Calculated properties

[RPBE] hcp Ru, H interstitial defect (H(i)), at the energy minimum of the migration path (remark: the same calculation in PBEsol missed its lab check): minimum principal component of the elastic dipole tensor (positive = expansive) = 4.1 eV, middle principal value of the elastic dipole tensor Pij (positive = expands the crystal) = 4.1 eV, maximum eigenvalue of the elastic dipole tensor Pij (positive = expansive) = 4.2 eV
[r2SCAN] 4H-SiC [P63mc], Tc on Si's site, in its lowest form at each charge (remark: not checked against measurements): algebraically smallest eigenvalue of Pij, the elastic dipole tensor, in the 0 charge state (positive if the crystal expands) = 6.4 eV, intermediate eigenvalue of the elastic dipole tensor in charge state 0 (positive for lattice expansion) = 8.8 eV, highest principal component of the elastic dipole tensor, P_max (charge state 0, positive for expansion of the host) = 11.4 eV